| formula | space group | case | theory | remark | result |
|---|---|---|---|---|---|
| a-Al$_2$O$_3$/a-InGa$_3$Zn$_2$O$_8$ stack | - | In atom (bonded to 6 O at 2.06 to 2.43 Å; 2.4 Å from the defect's centre; 5.3 Å into the amorphous InGa3Zn2O8 from the other interface) at an O vacancy (charge +2; 6.5 Å into the amorphous InGa3Zn2O8 from the interface) in a stack | PBEsol ΔSCF on HSE06 geometries | atoms' shifts narrowly missed their lab check; one small model of the interface; includes a wider rearrangement of the stack; atoms move off their sites | In 3d core-level shift relative to the same atom in the defect-free structure 0.41 eV; In 3d core-level shift in the initial-state approximation, with respect to the same atom in the absence of the defect 0.40 eV; final-state contribution to the In 3d core-level shift relative to the same atom without the defect 0.01 eV |
| a-InGaZnO (In:Ga:Zn = 2:1:1) | - | In atom (with a share of the trapped electrons; neighbours O at 2.12, 2.12, 2.22 and 2.51 Å; nearest metal In at 2.89 Å; 4.39 Å from the defect) at interstitial H (charge -1; as a hydroxyl; nearest metals Zn at 2.6 Å, In at 2.7 Å, In at 3.0 Å, In at 3.1 Å and In at 3.1 Å) | r2SCAN ΔSCF | not checked against measurements; a learned potential made the glass; metals trap two of the electrons, and in HSE06 such forms are almost never as stable as charge +1; includes a lasting rearrangement of the glass; without the cell's charged background, about 0.2 eV higher per unit of positive charge | In 3d binding energy relative to the average for indium in the defect-free film -0.48 eV |
| a-In-Zn-O (cation ratio In:Zn = 5:1) | - | In atom (neighbours O at 2.00, 2.05, 2.09 and 2.13 Å; nearest metal Zn at 3.16 Å; 3.96 Å from the defect) at interstitial H (charge +1; as a hydroxyl; nearest metals In at 2.6 Å, In at 2.7 Å, In at 2.8 Å, In at 2.9 Å and In at 3.1 Å) | HSE06 ΔSCF on r2SCAN geometries | not checked against measurements; a learned potential made the glass; without the cell's charged background, about 0.2 eV higher per unit of positive charge | In 3d binding energy relative to the average for indium in the defect-free film 0.15 eV |
| amorphous form of In$_2$O$_3$ | - | In atom (neighbours O at 2.05, 2.06, 2.19 and 2.45 Å; H at 1.83 Å; nearest metal In at 3.12 Å; 1.83 Å from the defect) at an O vacancy holding one H (charge +1; as H on metal; the missing O was bonded to 4 In; nearest metals In at 2.0 Å, In at 2.3 Å, In at 2.4 Å, In at 2.8 Å and In at 4.0 Å) | r2SCAN ΔSCF | not checked against measurements; a learned potential made the glass; without the cell's charged background, about 0.2 eV higher per unit of positive charge | In 3d binding energy relative to the average for indium in the defect-free film 0.65 eV |
| a-InGaZnO (In:Ga:Zn = 3:1:1) | - | In atom (neighbours O at 2.04, 2.05, 2.09, 2.10 and 2.45 Å; nearest metal Ga at 2.92 Å; 2.27 Å from the defect) at an O vacancy (charge +2; the missing O was bonded to 2 In and 1 Ga; nearest metals Ga at 1.7 Å, In at 2.1 Å, In at 2.3 Å, In at 3.2 Å and Ga at 3.3 Å) | HSE06 ΔSCF on r2SCAN geometries | not checked against measurements; a learned potential made the glass; without the cell's charged background, about 0.2 eV higher per unit of positive charge | In 3d binding energy relative to the average for indium in the defect-free film 0.40 eV |
| a-HfO$_2$/a-In$_3$GaZn$_2$O$_8$ stack | - | In atom (bonded to 5 O at 2.11 to 2.25 Å; 2.4 Å from the defect's centre; 0.1 Å into the amorphous In3GaZn2O8 from the interface) at an O vacancy (charge +2; 0.7 Å into the amorphous In3GaZn2O8 from the interface) in a stack | PBEsol ΔSCF on HSE06 geometries | atoms' shifts narrowly missed their lab check; one small model of the interface; not converged with the cell's size | In 3d core-level shift relative to the same atom in the defect-free structure 0.55 eV; In 3d core-level shift in the initial-state approximation, with respect to the same atom in the absence of the defect 0.59 eV |
| amorphous HfO2 on amorphous In2O3 | - | In atom (bonded to 4 O at 2.02 to 2.34 Å and 1 N at 2.17 Å; bonded to the added N; 2.2 Å into the amorphous In2O3 from the interface) at an O vacancy with 2 N in place of 2 O beside it (charge +3; spin moment 1 μB; 1.0 Å into the amorphous In2O3 from the interface) in a stack | HSE06 ΔSCF | atoms' shifts narrowly missed their lab check; one small model of the interface; the mean of any spin-split line; includes a wider rearrangement of the stack; an unsure alignment; atoms move off their sites; the defect has rebonded away from its first site | In 3d BE shift (reference: mean peak position inside the amorphous In$_2$O$_3$, defect absent) 0.23 eV |
| amorphous In-Ga-Zn oxide (In:Ga:Zn = 1:1:2) | - | nearest metal to an H on metal at an O vacancy holding two H (charge 0) | HSE06 ΔSCF on r2SCAN geometries | not checked against measurements; a learned potential made the glass; some sites include a lasting rearrangement of the glass | site-averaged In 3d CLS (7 In sites, site BE minus mean In BE in the defect-free film) 0.25 eV; minimum In 3d core-level binding-energy shift over 7 In sites (relative to the In mean in the defect-free film) 0.08 eV; XPS binding-energy shift of In 3d from the indium average in the defect-free film (highest value among 7 sites where the probed atom is In) 0.67 eV; 1σ spread of the In 3d core-level binding-energy shift over 7 sites where that atom is In 0.21 eV; site-averaged Zn 2p CLS (7 Zn sites, site BE minus mean Zn BE in the defect-free film) 0.08 eV; minimum Zn 2p core-level binding-energy shift over 7 Zn sites (relative to the Zn mean in the defect-free film) -0.57 eV |
| a-In-Zn-O (cation ratio In:Zn = 2:1) | - | In atom (neighbours O at 2.04, 2.05, 2.15, 2.31 and 2.34 Å; nearest metal In at 3.32 Å; 2.58 Å from the defect) at interstitial H (charge +1; as a hydroxyl; nearest metals In at 2.6 Å, In at 2.7 Å, In at 2.8 Å, In at 2.9 Å and In at 3.0 Å) | LAK ΔSCF on r2SCAN geometries | not checked against measurements; a learned potential made the glass; without the cell's charged background, about 0.2 eV higher per unit of positive charge | In 3d binding energy relative to the average for indium in the defect-free film 0.43 eV |
| a-In-Ga-O (cation ratio In:Ga = 1:1) | - | In atom (neighbours O at 2.07, 2.09, 2.21, 2.22, 2.26 and 2.47 Å; nearest metal Ga at 2.95 Å; 3.39 Å from the defect) at an O vacancy (charge +2; the missing O was bonded to 1 In and 2 Ga; nearest metals Ga at 1.8 Å, Ga at 2.3 Å, In at 2.5 Å, In at 3.1 Å and In at 3.4 Å) | HSE06 ΔSCF on r2SCAN geometries | not checked against measurements; a learned potential made the glass; without the cell's charged background, about 0.2 eV higher per unit of positive charge | In 3d binding energy relative to the average for indium in the defect-free film 0.00 eV |
| a-In-Zn-O (cation ratio In:Zn = 1:1) | - | In atom (with a share of the trapped electrons; neighbours O at 2.10, 2.16, 2.24 and 2.61 Å; H at 2.42 Å; nearest metal Zn at 2.63 Å; 1.6 Å from the defect) at an O vacancy with one H 2.0 Å away (charge -1; as H on metal; the missing O was bonded to 1 In and 3 Zn; the metals nearest to the vacant site are In at 1.6 Å, Zn at 1.9 Å, Zn at 2.1 Å, Zn at 2.6 Å and Zn at 3.3 Å) | LAK ΔSCF on r2SCAN geometries | not checked against measurements; a learned potential made the glass; it may ionize in a larger cell; metals trap two of the electrons, and in HSE06 such forms are almost never as stable as charge +1; without the cell's charged background, about 0.2 eV higher per unit of positive charge | In 3d binding energy relative to the average for indium in the defect-free film -0.62 eV |
| a-InGaZnO (In:Ga:Zn = 1:3:6) | - | In atom (neighbours O at 2.10, 2.13, 2.17 and 2.20 Å; H at 1.87 Å; nearest metal Ga at 3.24 Å; 1.86 Å from the defect) at an O vacancy holding one H (charge +1; as H on metal; the missing O was bonded to 3 In and 1 Zn; nearest metals In at 2.2 Å, In at 2.5 Å, Zn at 2.5 Å, In at 2.5 Å and In at 3.0 Å) | HSE06 ΔSCF on r2SCAN geometries | not checked against measurements; a learned potential made the glass; without the cell's charged background, about 0.2 eV higher per unit of positive charge | In 3d binding energy relative to the average for indium in the defect-free film 0.38 eV |
| a-InGaZnO (In:Ga:Zn = 5:1:3) | - | In atom (with a share of the trapped electrons; neighbours O at 2.16, 2.20, 2.28 and 2.30 Å; nearest metal Zn at 2.80 Å; 1.94 Å from the defect) at an O vacancy (charge 0; the missing O was bonded to 2 In and 2 Zn; nearest metals Zn at 1.5 Å, In at 1.9 Å, In at 2.0 Å, Zn at 2.9 Å and Zn at 3.5 Å) | r2SCAN ΔSCF | not checked against measurements; a learned potential made the glass; the structure isn't a minimum in HSE06 | In 3d binding energy relative to the average for indium in the defect-free film -0.14 eV |
| beta-Ga2O3 | C2/m | Hf on Ga's site next to In on Ga's site, charge +1, on the Ga site with 6 O at 1.94 to 2.07 Å, atom: In with 6 O at 2.06 to 2.23 Å, part of the defect | HSE06 ΔSCF on r2SCAN geometries | such values missed their lab check, which had only other elements | In 3d BE shift referenced to the indium-on-gallium defect with charge 0 0.44 eV |
| amorphous In-Ga oxide (In:Ga = 1:2) | - | In atom (with a share of the trapped electrons; neighbours O at 2.09, 2.17, 2.17, 2.23 and 2.35 Å; nearest metal Ga at 2.73 Å; 4.86 Å from the defect) at interstitial H (charge -1; as a hydroxyl; nearest metals Ga at 2.4 Å, Ga at 2.5 Å, Ga at 2.5 Å, In at 2.9 Å and Ga at 3.2 Å) | LAK ΔSCF on r2SCAN geometries | not checked against measurements; a learned potential made the glass; metals trap two of the electrons, and in HSE06 such forms are almost never as stable as charge +1; without the cell's charged background, about 0.2 eV higher per unit of positive charge | In 3d binding energy relative to the average for indium in the defect-free film -0.77 eV |
| a-InGaZnO (In:Ga:Zn = 1:3:2) | - | metal with a share of the trapped electrons at interstitial H (charge -1; with two electrons trapped on metals) | LAK ΔSCF on r2SCAN geometries | not checked against measurements; a learned potential made the glass; without the cell's charged background, about 0.2 eV higher per unit of positive charge; some sites may ionize in a larger cell; some sites include a lasting rearrangement of the glass; most sites are probably less stable than at charge +1 | site-averaged In 3d CLS (27 In sites, site BE minus mean In BE in the defect-free film) -0.43 eV; minimum In 3d core-level binding-energy shift over 27 In sites (relative to the In mean in the defect-free film) -0.87 eV; XPS binding-energy shift of In 3d from the indium average in the defect-free film (highest value among 27 sites where the probed atom is In) 0.13 eV; mean In 3d binding energy of the 7 sites bound to 3 O minus that of all In atoms in the defect-free film -0.49 eV; mean In 3d binding energy of the 13 sites bound to 4 O minus that of all In atoms in the defect-free film -0.40 eV; mean In 3d binding energy of the 6 sites bound to 5 O minus that of all In atoms in the defect-free film -0.40 eV |